Computed values

LuSc3Mo4C8 (P-3m1)
functional: r2SCAN
density: 7.26 g/cm³
energy above competing phases: 25 meV/atom
cohesive energy: 6.66 eV/atom
states at Fermi level: 0.63 per eV per atom

K6MgBr2Cl6 (#225)
functional: r2SCAN
density: 2.10 g/cm³
energy above competing phases: 30 meV/atom
cohesive energy: 3.28 eV/atom

La2SnO (#129)
functional: r²SCAN+rVV10
density: 6.51 g/cm³
energy above competing phases: -10 meV/atom
cohesive energy: 5.81 eV/atom
states at Fermi level: 0.27 per eV per atom

Cu2HgSiSe2S2 (#5)
functional: r2SCAN
density: 5.77 g/cm³
energy above competing phases: 21 meV/atom
cohesive energy: 3.41 eV/atom

PtVO4 (#26)
functional: r²SCAN+U
density: 7.58 g/cm³
energy above competing phases: 93 meV/atom

CaGeSeO6 (#188)
functional: r2SCAN
density: 4.55 g/cm³
energy above competing phases: 90 meV/atom
cohesive energy: 4.56 eV/atom

CsCuO (#164)
functional: r²SCAN+U
density: 4.77 g/cm³
energy above competing phases: 61 meV/atom

Mg2Hf2ZrH10 (#166)
functional: r2SCAN
density: 6.42 g/cm³
energy above competing phases: 21 meV/atom
cohesive energy: 3.48 eV/atom
states at Fermi level: 0.10 per eV per atom

Ti7Ge2N10 (#164)
functional: r2SCAN
density: 5.31 g/cm³
energy above competing phases: 37 meV/atom
cohesive energy: 6.12 eV/atom
states at Fermi level: 0.30 per eV per atom

La3IrO7 (#63)
functional: r2SCAN
density: 7.50 g/cm³
energy above competing phases: -3 meV/atom
cohesive energy: 6.39 eV/atom

YCu3Sc2S6 (Pnma)
functional: r2SCAN
density: 4.09 g/cm³
energy above competing phases: 13 meV/atom
cohesive energy: 4.98 eV/atom

BS (#166)
functional: rev-vdW-DF2
density: 2.60 g/cm³
energy above competing phases: -58 meV/atom

NaCuGa2Te4 (#121)
functional: r2SCAN
density: 5.01 g/cm³
energy above competing phases: 85 meV/atom
cohesive energy: 2.92 eV/atom

CrPt2 (#71)
functional: r2SCAN
density: 16.71 g/cm³
energy above competing phases: 61 meV/atom
cohesive energy: 5.30 eV/atom
states at Fermi level: 0.87 per eV per atom

VSbO3 (R-3)
functional: r²SCAN+rVV10
density: 4.99 g/cm³
energy above competing phases: 37 meV/atom
cohesive energy: 5.30 eV/atom

TlIn8Pb2 (#139)
functional: r2SCAN
density: 8.39 g/cm³
cohesive energy: 2.43 eV/atom
states at Fermi level: 0.458 per eV per atom

SmCuO3 (#62)
functional: r²SCAN+U
density: 7.33 g/cm³
energy above competing phases: 53 meV/atom

As3Se2 (#166)
functional: vdW-DF3-opt2
density: 5.76 g/cm³
energy above competing phases: 48 meV/atom
states at Fermi level: 0.47 per eV per atom

RbK2InSb2 (#72), NSP calculation
functional: r²SCAN+rVV10
density: 3.52 g/cm³
cohesive energy: 2.36 eV/atom

Zn3Sn2P4Te (#22)
functional: r²SCAN+rVV10
density: 4.87 g/cm³
energy above competing phases: 11 meV/atom
cohesive energy: 3.18 eV/atom

CaMgSn3O8 (#186)
functional: r2SCAN
density: 5.28 g/cm³
cohesive energy: 4.99 eV/atom

α-La2WO6
functional: r2SCAN
density: 6.82 g/cm³
energy above competing phases: 7 meV/atom
cohesive energy: 6.92 eV/atom

LiBiSnS4 (#126)
functional: r²SCAN+rVV10
density: 4.56 g/cm³
energy above competing phases: 113 meV/atom
cohesive energy: 3.47 eV/atom

MgO (#194)
functional: r2SCAN
density: 3.60 g/cm³
energy above competing phases: 14 meV/atom
cohesive energy: 5.23 eV/atom
observed: MgO (periclase, Fm-3m): density = 3.58 g/cm³ (298 K); MgO (phase not stated): cohesive energy = 5.2 eV per atom (atomization enthalpy at 298 K, from measured heats, thermochemical cycle)

GaAl3Se6 (#168)
functional: r2SCAN
density: 2.04 g/cm³
energy above competing phases: 45 meV/atom
cohesive energy: 3.76 eV/atom

Os4Ga12Al (C2/m)
functional: r2SCAN
density: 10.23 g/cm³
energy above competing phases: 131 meV/atom
cohesive energy: 4.27 eV/atom
states at Fermi level: 0.26 per eV per atom

RuVO4 (P-421m)
functional: r2SCAN
density: 5.97 g/cm³
energy above competing phases: 21 meV/atom
cohesive energy: 5.63 eV/atom
states at Fermi level: 0.07 per eV per atom

Rh4AgIn5 (#166)
functional: r2SCAN
density: 10.31 g/cm³
energy above competing phases: 22 meV/atom
cohesive energy: 4.08 eV/atom
states at Fermi level: 0.30 per eV per atom

TlP (F-43m)
functional: HSE06+D3
density: 7.47 g/cm³
energy above competing phases: 209 meV/atom

Mo2N (Cmcm)
functional: r2SCAN
density: 9.50 g/cm³
cohesive energy: 5.70 eV/atom
states at Fermi level: 0.584 per eV per atom
observed: Mo2N (phase not stated): density = 9.46 g/cm³

Hf2S (#194)
functional: r2SCAN
density: 11.15 g/cm³
energy above competing phases: -41 meV/atom
cohesive energy: 6.44 eV/atom
states at Fermi level: 0.37 per eV per atom
observed: density = 11 g/cm³ (x-ray)

Cu2AsO4 (#62)
functional: r²SCAN+U
density: 5.75 g/cm³